Calculated properties

Q: What does DFT (LDA) give for Hg2ZnTe3 [C2, No. 5] (ε_biax = +1% in the (001) plane) (remark: doubtful)?
A: The mh* (harmonic average over directions) is 0.509 m_e.

Q: What does DFT (LDA) give for an atomically thin sheet of Sn2S3Se (isotropic in-plane strain of +3%)?
A: The calculated electronic band gap is 1.07 eV.

Task: estimate the PET-OMat-S (machine-learned potential) result for Sn5C3 [P-43m].
Answer: B0 78 GPa

Task: estimate the revPBE result for TaVSi2 [R-3m, No. 166].
Answer: calculated electronic band gap 0.00 eV

Task: estimate the DFT (PBEsol) result for Ta3TiC4 [Cmmm].
Answer: formation enthalpy -0.77 eV/atom

Q: What does hybrid DFT (HSE06) give for In4Al4N5P3 [Pm, No. 6] (remark: doubtful: the step to a band edge, which was taken from another method's bands, may not hold here)?
A: The calculated electronic band gap is 0.00 eV.

Q: What does DFT (r2SCAN) give for Pb2SeTe [P4/mmm, No. 123] (uniaxial strain ε = +1.5% along [110])?
A: The effective mass of electrons is 0.15 m_e.

Task: estimate the DFT (PBE) result for ilmenite nickel(II) titanate (uniaxial strain ε = +2.4% along [1-100]) (remark: doubtful).
Answer: mh* (harmonic average over directions) 1.774 m_e

Task: estimate the DFT (PBE) result for InGa2P3 [Cmc21] (+2% uniaxial strain along [100]).
Answer: cell volume per atom 22.8 Å³/atom

Q: What does DFT (PBEsol) give for T2-Ta5B2Si [I4/mcm, No. 140]?
A: The formation enthalpy is -0.71 eV/atom.

Experimentally, SiC (phase not stated) has a formation enthalpy of -15 kcal/mol (298 K).
Task: estimate the rSCAN result for 2H-silicon carbide [P63mc, No. 186] (wurtzite-type initial configuration) (remark: doubtful: it includes the strain energy of another functional's geometry).
Answer: formation enthalpy -0.35 eV/atom

Q: What does PET-OMat-S (machine-learned potential) give for ZrMnSi2 [Pmn21, No. 31]?
A: The softest optical mode frequency at q = 0 (negative if unstable) is 121.7 1/cm.